{"formula": "ordered PdGe0.5Si0.5", "sg": "Pmc2_1, No. 26", "xc": "PBEsol", "formation energy from the elements [eV atom⁻¹]": -0.55}